Formula	Symmetry	System	Functional	Bader charge on Pd [e]	Local magnetic moment on Pd [μ_B]	Relaxation volume [Å3]	Minimum Pd-N distance [Å]
TiAlN₂	I4₁/amd	Pd-on-Al substitution (Pd_Al), an ordered alloy	DFT-r2SCAN	0.20	0	8.1	2.01